First-principles data

## Fr2Fe3F8 in C2/m
HSE06 results
computed E_gap: 2.9 eV